C7H5Br2NO2 (space group #2), at 3 GPa by HSE06+D3 → largest N–ligand distance in the first coordination shell 1.363 angstrom, ΔV/V -15.65 %
Lu2C2N4O (space group C2/c), -1.5% biaxial strain in the (001) plane by DFT-HSE06 → largest N–ligand distance in the first coordination shell 1.226 angstrom, lattice strain perpendicular to the (001) planes 0.979 %
C34H28N4 (space group #12), at 3 GPa by r²SCAN+D3(BJ) → largest N–ligand distance in the first coordination shell 1.153 angstrom, ΔV/V -14.58 %
C7H13Cl2N (space group #19) by r²SCAN+D3(BJ) → largest N–ligand distance in the first coordination shell 1.060 angstrom
LaMn2SiN (space group Cmcm), +0.75% uniaxial strain along [100] by DFT-r2SCAN → largest N–ligand distance in the first coordination shell 1.923 angstrom, mean strain normal to the load axis -0.196 %
Mg2N3Ta (space group #15), -0.75% uniaxial strain along [010] by DFT-HSE06 → largest N–ligand distance in the first coordination shell 2.231 angstrom, mean strain normal to the load axis 0.257 %
C5H4N2O2 (space group #11), -2% uniaxial strain along [010] by HSE06+D3 → largest N–ligand distance in the first coordination shell 1.332 angstrom, mean strain normal to the load axis 0.033 %
SrMg3PbN4 (space group Cm), -3% uniaxial strain along [001] by DFT-r2SCAN → largest N–ligand distance in the first coordination shell 2.258 angstrom, mean strain normal to the load axis 0.625 %
N3NbVZr (space group #44), -1.6% biaxial strain in the (001) plane by DFT-PBEsol → largest N–ligand distance in the first coordination shell 2.268 angstrom, lattice strain perpendicular to the (001) planes 1.577 %
C6H6N2O5 (space group #14), at 4 GPa by HSE06+D3 → largest N–ligand distance in the first coordination shell 1.270 angstrom, ΔV/V -15.38 %
AlGaN4Sc2 (space group #6), at 10 GPa by DFT-PBEsol → largest N–ligand distance in the first coordination shell 2.186 angstrom, ΔV/V -8.987 %
MgNOSc (space group #57) by DFT-HSE06 → largest N–ligand distance in the first coordination shell 2.197 angstrom
silver(I) dicyanamide (AgC2N3) (space group #62), -2.4% biaxial strain in the (100) plane by DFT-r2SCAN → largest N–ligand distance in the first coordination shell 1.287 angstrom, lattice strain perpendicular to the (100) planes 1.601 %
C2CuN2Se2 (space group #12), at 2 GPa by r²SCAN+D3(BJ) → largest N–ligand distance in the first coordination shell 1.161 angstrom, ΔV/V -7.698 %
C12H16CdN2S8 (space group #12), -0.8% biaxial strain in the (010) plane by r²SCAN+D3(BJ) → largest N–ligand distance in the first coordination shell 1.341 angstrom, lattice strain perpendicular to the (010) planes 1.029 %
Cd2N3Ta (space group #12), +2.4% uniaxial strain along [100] by DFT-HSE06 → largest N–ligand distance in the first coordination shell 2.505 angstrom, mean strain normal to the load axis -0.684 %